Computed values

We ran GGA-PBEsol on a (0001) slab of beta-germanium nitride in P63/m (film 4.6 angstroms in thickness) and found that its electron affinity is 5.7 eV.